DFT results

[PBEsol] Na3RhF6 [P21/c, No. 14]: ρ_calc = 3.73 g cm⁻³
[PBE] DyPdSn [P-62m]: E_form = -0.93 eV per atom
[r2SCAN] Pr2Ni17 [P63/mmc, No. 194] (remark: 4f moments left out): magnetic moment per atom = 0.47 μ_B/atom
[r2SCAN] Th2Ru2Sn [Cmmm, No. 65], nonmagnetic calculation: shear modulus of elasticity = 43 GPa, elastic modulus = 113 GPa
[r2SCAN] ScHfCo6B4 [P6/mmm, No. 191]: ρ_calc = 8.57 g cm⁻³, energy relative to the most stable decomposition products = 30 meV/atom, cohesive energy per atom = 5.76 eV per atom, electronic DOS g(EF) = 0.42 per eV per atom
[r2SCAN+rVV10] TcOCl2·2H2O [I222, No. 23]: atomic volume = 12.4 Å^3/atom
[r2SCAN+U] γ-MnO(OH) [P21/c, No. 14]: maximum local magnetic moment = 3.33 μB, magnetisation μ0M = 0.00 T, energy of the lowest non-ferromagnetic order relative to the ferromagnetic state = -37 meV per magnetic atom
[HSE06 with spin-orbit coupling] Bi2SnTe4 [R-3m]: computed Eg = 0.00 eV
[r2SCAN] CuMn2O4 [R-3m, No. 166]: ρ_calc = 5.51 g cm⁻³, energy relative to the most stable decomposition products = 26 meV/atom, cohesive energy per atom = 4.80 eV per atom, electronic DOS g(EF) = 0.43 per eV per atom; vs experimental value: CuMn2O4 (Fd-3m): density = 5.01 g/cm³
[HSE06] KAl(SO4)2 [P-3m1, No. 164]: magnetic moment per atom = 0.00 μ_B/atom
[PBE] Tl3BS3 [P21/m]: E_form = -0.43 eV per atom
[r2SCAN] CoHfGeTe2 [P4/nmm] (remark: the magnetic order is undecided): maximum local magnetic moment = 1.90 μB, magnetisation μ0M = 0.19 T, abs((N_↑ − N_↓)/(N_↑ + N_↓)) at EF = 23 %, energy of the lowest non-ferromagnetic order relative to the ferromagnetic state = 0.0 meV per magnetic atom
[r2SCAN+rVV10] Rb2K2BeAs2 [R-3m]: atomic volume = 35.6 Å^3/atom
[PBE] RbCa2IO6 [P-31m, No. 162]: E_form = -1.73 eV per atom
[r2SCAN] LiSi2BO6 [C2, No. 5]: computed direct band gap = 6.96 eV
[r2SCAN] Sr2RhAs [Cmcm, No. 63]: E_form = -0.82 eV per atom
[PBE] GdHfN2 [Fd-3m]: atomic volume = 13.3 Å^3/atom
[PBEsol] NdPtSb [P63mc]: ρ_calc = 10.92 g cm⁻³, electronic DOS g(EF) = 0.24 per eV per atom
[r2SCAN] LiGa3 [Pm-3m, No. 221]: E_form = -0.16 eV per atom
[r2SCAN+rVV10] NbI3 [C2/m, No. 12]: magnetic moment per atom = 0.00 μ_B/atom
[r2SCAN] VMnBe4 [P-3m1, No. 164]: atomic volume = 9.6 Å^3/atom
[HSE06] Rb2K4O3 [C2/m, No. 12]: computed direct band gap = 3.03 eV, ρ_calc = 2.98 g cm⁻³
[r2SCAN] TiGeO3 [R-3, No. 148]: ρ_calc = 3.86 g cm⁻³, energy relative to the most stable decomposition products = 94 meV/atom, cohesive energy per atom = 5.86 eV per atom
[r2SCAN+U+rVV10] MnCl2 [Pn-3m, No. 224]: maximum local magnetic moment = 4.31 μB, magnetisation μ0M = 0.00 T, energy of the lowest non-ferromagnetic order relative to the ferromagnetic state = -49 meV per magnetic atom
[HSE06] Rb2PbZnF6 [Fm-3m, No. 225]: computed Eg = 5.49 eV
[HSE06] RbAgPd2F6 [R32, No. 155]: computed direct band gap = 3.94 eV, ρ_calc = 5.61 g cm⁻³
[PBE+U] VO [R-3m, No. 166]: E_form = -2.04 eV per atom; vs experimental value: VO (face-centred cubic, Fm-3m): formation enthalpy = -431.8 kJ/mol (298 K)
[HSE06] NaLi2BN2 [I4/mmm, No. 139]: computed direct band gap = 3.80 eV
[r2SCAN] B2 HfPd: atomic volume = 18.1 Å^3/atom
[HSE06] BiMgO2Br [P4mm, No. 99]: computed Eg = 3.30 eV
[r2SCAN+rVV10] KCuHfTe3 [Cmcm, No. 63]: ρ_calc = 6.43 g cm⁻³, energy relative to the most stable decomposition products = 5 meV/atom, cohesive energy per atom = 4.11 eV per atom
[r2SCAN+rVV10] ScBeCH [P-6m2]: magnetic moment per atom = 0.00 μ_B/atom